Computed values

B7P2As3Sb2 (R3m) | r2SCAN meta-GGA | lowest optical phonon at the zone centre (negative if imaginary) 66.53 cm⁻¹